Calculated properties

DD-PBE0 on HSE06 geometries run on monoclinic hafnium oxide (space group P21/c, No. 14), S–W defect pair (S_O–W_Hf), charge 0, spin 1, on the O site with 3 Hf at a mean 2.08 Å, about C1 symmetry, nucleus: Hf with 6 O at 2.03 to 2.25 Å and 1 S at 2.53 Å, 3.49 Å from the atom with the most spin (remark: hardly checked against measurements for such a metal; the isotropic part lacks core polarization) finished: A_iso(¹⁷⁷Hf) = 15.7 MHz, dipolar ¹⁷⁷Hf hyperfine coupling constant T (A∥ = a_iso + 2T) = 0.67 MHz
DD-PBE0 on HSE06 geometries run on HfZrO4 (space group Pc), La on Zr's site next to interstitial H, polar orthorhombic phase, Hf and Zr in alternate (001) planes, charge +1, spin 1/2, about C1 symmetry, nucleus: Hf with 7 O at 2.01 to 2.28 Å, 4.01 Å from the atom with the most spin (remark: a lower, rearranged state exists; the isotropic part lacks core polarization) finished: A_iso(¹⁷⁷Hf) = 16.1 MHz, dipolar ¹⁷⁷Hf hyperfine coupling constant T (A∥ = a_iso + 2T) = 5.08 MHz
PBEsol on HSE06 geometries run on HfSiO4 (space group I41/amd), Al on Si's site next to P on Si's site, charge +1, spin 1/2, about Cs symmetry, nucleus: Hf with 8 O at 2.06 to 2.29 Å, 2.2 Å from the atom with the most spin (remark: the isotropic part lacks core polarization) finished: A_iso(¹⁷⁷Hf) = -9.53 MHz, dipolar ¹⁷⁷Hf hyperfine coupling constant T (A∥ = a_iso + 2T) = -0.43 MHz